First-principles data

Crystal; Symmetry; Case; Method; Remark; Result
Al2O3/SiO2/Si(001); -; "O atom (bonded to 2 Si at 1.62 to 1.63 Å with an angle of 124°; 1.7 Å into the amorphous SiO2 from the SiO2/Al2O3 interface nearest the channel's upper face) in a stack"; HSE06 ΔSCF; "atoms' shifts narrowly missed their lab check; one small model of the interface"; ΔE_B(O 1s) relative to the average inside the amorphous SiO2 on the upper channel face -0.15 eV
α-cristobalite SiO2(101) with 4.9 single silanols per nm²; -; "C atom (in C4H13N2Sn; bonded to 3 H and N; one of 4 alike) of the adsorbed product of the step O-Sn(NMe2)3* → O-SnH(NMe2)2* + MeN=CH2 (earlier: Sn(NMe2)4 binds at O-H and loses NMe2 as HNMe2), coverage 0.61 per nm²"; HSE06 ΔSCF on r2SCAN+rVV10 geometries; "not checked against measurements; the product may have lower forms"; ΔE_B(C 1s) vs. gas-phase Sn[N(CH3)2]4 (C bonded to 3 H and N) 0.67 eV
bare Mo(110); -; ordered monolayer of the amine C18H39N (R-NH2 → RNH2*, R = octadecyl), 3.58 molecules per nm², 1 per cell; optB88-vdW on rev-vdW-DF2 geometries; "this kind of calculation missed its lab check; such changes were mostly too negative; noisy by about 0.05 eV"; coating-induced work function change -2.24 eV
a-InGaZnO (In:Ga:Zn = 3:1:2); -; "In atom (bonded to 5 O and 1 H; to 5 O without the defect; 1.83 Å from the defect) at an O vacancy holding one H (charge -1; as H on metal; the missing O was bonded to 3 In and 1 Zn; nearest metals Zn at 1.7 Å, In at 2.1 Å, In at 2.4 Å, In at 2.5 Å and In at 3.5 Å)"; HSE06 on r2SCAN geometries; "such values missed their lab check, which had only other elements; a learned potential made the glass; it may ionize in a larger cell; metals trap two of the electrons, and in HSE06 such forms are almost never as stable as charge +1"; ¹¹⁵In quadrupolar coupling constant C_Q -202 MHz
Si-terminated NiSi2(111) with one Ni atom 0.7 Å below the surface replaced by Ge; -; Ge relaxes off the site; RPBE on rescaled rev-vdW-DF2 geometries; the same calculation in rev-vdW-DF2 missed its lab check on pure metals; "substitution energy of Ge for Ni relative to solid Ge and ferromagnetic bulk Ni 1.74 eV; impurity segregation energy, E(this site) − E(same site type 3.8 Å deep) -1.90 eV"
isolated slab with 16 metal-atom layers built from bulk P42/nmc Hf0.5Zr0.5O2 in the (100) orientation; -; indexed on a 3.6 × 3.6 × 5.2 Å cell, Hf and Zr in alternate planes, bare; r2SCAN+rVV10; this method missed its lab check; "percent change in the distance between cation planes 7 and 8 with respect to the bulk (counting inward from each surface and averaging the two) -4.8 %; percent change in the distance between cation planes 8 and 9 with respect to the bulk (counting inward from each surface and averaging the two) 4.4 %"
gaseous OsO2; -; -; ωB97M-V//PBE0-D3(BJ); -; ground-state spin multiplicity, M = 2S + 1 3
gaseous NiMe; -; name: methylnickel; ωB97M-V without VV10//ωB97X-D3(BJ); not checked against measurements; isotropic static electronic polarizability 7.68 Å³
the reaction Pt(CH2CHCH2)2(g) + SiH3CH3(g) → PtSi(s) + CH3CHCH2(g) + C2H4(g) + C2H2(g) + 2 H2(g); -; -; optB88-vdW//rev-vdW-DF2; this method missed its lab check, putting depositions too far uphill; "electronic reaction energy ΔE_r 0.38 eV; Gibbs reaction energy at 200 °C, all gases at 1 bar each -1.87 eV; Gibbs reaction energy at 300 °C, all gases at 1 bar each -2.28 eV; Gibbs reaction energy at 400 °C, all gases at 1 bar each -2.70 eV"
rocksalt ZrP; -; r2SCAN structure; LAK + Boltzmann transport with a constant mean free path; the same calculation in r2SCAN missed its lab check; "Hall carrier concentration n_H at 295 K (from the magnitude of the mean R_H) 3.34 ×10²² cm⁻³; Hall mobility at 295 K divided by the mean free path in nm 1.97 cm² V⁻¹ s⁻¹"
Si; -; gold–hydrogen complex (Au_Si–H_i), net spin 1 μB at charge -1 and 0 μB at charge -2; r²SCAN; "one charge would lose its carrier to a band; a real capture probably passes through an excited state; such barriers missed their lab check, and real ones can be far lower"; "classical electron capture barrier at charge -1 from the configuration coordinate diagram 0.06 eV; Marcus activation energy for electron capture by the defect in charge state -1 0.05 eV; Marcus hole-capture barrier, q = -2 1.24 eV"
Si2N2O (amorphous); -; reaction Si-N + HF → Si-F + H-N of one molecule with one Si-N bond, at one 1.76 Å bond picked for a low product, with the attacked Si bonded to 2 O and 2 N, and the leaving N to 3 Si at angles of 116° and 130° to the bond; r2SCAN+rVV10; "a learned potential made the glass; the molecule splits at another bond first; the attacked bond doesn't fully break"; ZPE correction to ΔE_rxn (relative to the separated gas molecule and glass) 0.14 eV
surface decomposition of Al(C2H5)2Br* to Al(C2H5)2* + Br* on the Al termination of Al3Ti(110); -; -; rev-vdW-DF2; "this method missed its lab check; only an estimate, as no saddle converged; a reactant or product has no intact minimum"; E_TS relative to the gas-phase reactant -1.41 eV
SiHI3 adsorbed on Si-terminated ZrSi2(021) (axes c < a < b); -; -; detailed balance with unit sticking on r2SCAN+rVV10//rev-vdW-DF2; "the same calculation in rev-vdW-DF2 missed its lab check on binding energies; some starts fell apart, so it may be short-lived"; "log10(k_des/s⁻¹) at 200 °C 10.1; log10(k_des/s⁻¹) at 300 °C 11.3; log10(k_des/s⁻¹) at 400 °C 12.0"
monoclinic HfO2; -; phosphorus substitutional on oxygen, charge 0, spin 1/2, on the O site with 3 Hf at a mean 2.08 Å, about C1 symmetry, nucleus: O with 3 Hf at 2.02 to 2.25 Å, 2.63 Å from the atom with the most spin; HSE06; this charge is never the stable one; atomic p spin population ρ_p (PAW sphere) 0.049 electrons
gaseous PdH2; -; name: palladium dihydride; B2GP-PLYP-D3(BJ)//ωB97X-D3(BJ); "not checked against measurements; a species has a lower, rearranged form"; "adiabatic ionization potential with rearrangement of the cation 6.59 eV; EA (vertical) 2.09 eV; EA (adiabatic) 2.17 eV"
amorphous In-Ga oxide (In:Ga = 3:1); -; "O atom (neighbours In at 2.04 Å (which has 6 O), In at 2.06 Å (5 O), In at 2.07 Å (3 O); 3.63 Å from the defect) at an O vacancy (charge 0; the missing O was bonded to 4 In; nearest metals In at 1.8 Å, In at 2.2 Å, In at 2.3 Å, In at 2.4 Å and Ga at 3.6 Å)"; LAK with a full core hole on r2SCAN geometries; "such values missed their lab check; a learned potential made the glass"; "E_onset(with defect) − E_onset(without defect) for the same atom's O K-edge absorption 0.42 eV; O K-edge XAS spectral centroid relative to that of the same atom in the absence of the defect -0.04 eV"
a shorted capacitor of polar (Pca21) Hf0.5Zr0.5O2 (001) between RhAl(110) electrodes; -; 8 cation planes thick, ordered alloy, CsCl-type RhAl strained to fit the film, abrupt single-domain model, polarization counted from cubic fluorite, polarized from bottom to top, with one O moved from the film's outermost layer into the electrode at the top interface, one per 79 Å², neutral cell; r2SCAN+rVV10; "not checked against measurements; an electrode reconstructed; the defect is spread over several sites"; "relaxed d_min(vac–Zr) 2.16 angstrom; relaxed d_min(vac–Rh) 1.69 angstrom; relaxed d_min(vac–O) 2.44 angstrom; relaxed d_min(vac–Hf) 1.91 angstrom; relaxed d_min(vac–Al) 2.50 angstrom; distance from the moved O to the nearest Rh (after relaxation) 2.17 Å"
La2Rh3Si5; Ibam; r2SCAN structure, axes c < a < b; PBEsol + Boltzmann transport with a constant mean free path; the same calculation in r2SCAN missed its lab check; "Hall carrier concentration n_H at 295 K (from the magnitude of the mean R_H) 1.67 ×10²² cm⁻³; Hall mobility at 295 K divided by the mean free path in nm 1.55 cm² V⁻¹ s⁻¹"
Al on W's site in a stack of monoclinic HfO2(010) between W(110) electrodes with 5.6 more O per nm²; -; in the electrode's outer plane at interface 1, at a site bonded to 1 O + 10 W, 9.4×10¹³ per cm²; r²SCAN; "one site in one model; only its sign was checked against measurements"; change in the barrier to electrons at the gate electrode (positive when the effective work function goes up) -0.01 eV
AlN; -; tin substitutional on aluminum, charge +1, no free-carrier scattering, 1e20 defects/cm³, averaged over directions; PBEsol (partly with r2SCAN force constants) + T-matrix and Boltzmann transport; "the same calculation in r2SCAN missed its lab check on dopants that give free carriers; the defect's scattering is probably a little low"; "κ_ph at T = 200 K 169 W/mK; κ_ph at T = 400 K 100 W/mK; κ_ph at T = 600 K 72.1 W/mK"
Bi_i in amorphous SiO2; -; Fermi level at mid-gap; PBEsol on r2SCAN geometries; "not checked against measurements; a learned potential made the glass"; preferred charge state 1 e
Ce-doped monoclinic HfO2 (P21/c) with 6.25% of cation sites substituted; -; clamped to the polar phase's (001) plane at 0% biaxial strain, in its own lowest orientation, one quasi-random Hf30Ce2O64 cell; r²SCAN; not checked against measurements; "direction-averaged clamped-strain static permittivity 18.6; static permittivity normal to the film at fixed strain, with its long axis along the film's normal and its twofold axis in the film's plane 15.9; one third of the trace of the optical dielectric tensor 4.71; lowest principal static dielectric constant at constant strain 15.5; intermediate principal low-frequency dielectric constant at constant strain, ionic plus electronic 19.9; maximum principal static dielectric constant, strain-clamped 20.5"
gas-phase dissociation InH2(NMe2) → InH2 + NMe2; -; -; ωB97M-V//ωB97X-D3(BJ); not checked against measurements; BDE(0 K) 2.70 eV